Q: What does HISS give for the Al2 Ni1 Pd3 Zr2(112̄0) surface (P3m1, #156) (4.2 Å film)?
A: The vacuum work function is 4.3 eV.

Q: What does SevenNet-l3i5 (machine-learned potential) give for neutral B at an interstitial site in In1 La1 O1 Y2 (P4/mmm, #123) (30-atom cell, from the pure elements)?
A: The E_f is 1.1 eV.

Q: What does mTASK give for neutral interstitial Bi in Ba3 Bi1 O9 Rh2 (P3̄m1, #164) (30-atom cell)?
A: The total magnetic moment per cell is 2.985 Bohr magnetons and the maximum local spin moment is 0.979 Bohr magnetons.

Q: What does r2SCAN meta-GGA give for Ga3 Rh2 Ru1 Sc3 (P6̄2m, #189)?
A: The cell length a is 7.303 Å, the length of lattice vector c is 3.204 Å, the crystallographic density Dx is 7.303 g/cm3, the average nearest-neighbor distance is 2.663 Å and the separation of the closest pair of atoms is 2.582 Å.

Task: estimate the HISS result for the Al3 As3 In1 P1(112̄0) surface (P3m1, #156) (10.1 Å film).
Answer: CBM depth below vacuum 3.7 eV

Task: estimate the r2SCAN meta-GGA result for In-site Cd in Cr1 In1 O6 Sr3 (R3̄c, #167) (1 in 4) (remark: not the ground state; doubtful: the run may have ended in a false, metastable or unconverged electronic or spin state).
Answer: substitutional energy 1.5 eV

Q: What does r2SCAN meta-GGA give for a freestanding sheet of Sb2 Te3?
A: The ionisation energy is 5.1 eV.

Q: What does r2SCAN meta-GGA give for Mn-site Co (site 1 of 2) in Bi1 In1 Mn2 O6 (R3, #146) (1 in 8)?
A: The maximum local spin moment is 3.834 Bohr magnetons.

Task: estimate the r2SCAN meta-GGA result for Cu3 Fe1 Ni2 Pd1 (P1, #1).
Answer: mean bond length at the Fe site for 12-fold coordination 2.559 Å

Task: estimate the optB88-vdW result for the Ag2 Au3 In1(001) surface (P2/m, #10) (12.8 Å film) (remark: doubtful: the k-mesh, or the interpolation on it, may be too coarse).
Answer: vacuum work function 4.7 eV

Task: estimate the r2SCAN-L result for the F5 K1 Zr1(001) surface (Immm, #71) (9.1 Å film).
Answer: calculated bandgap 6.2 eV

Q: What does DFT (PBEsol) give for Ag2 Te3 (Immm, #71)?
A: The electronic density of states near the Fermi level (within about 0.2 eV) is 0.279 states/eV per atom.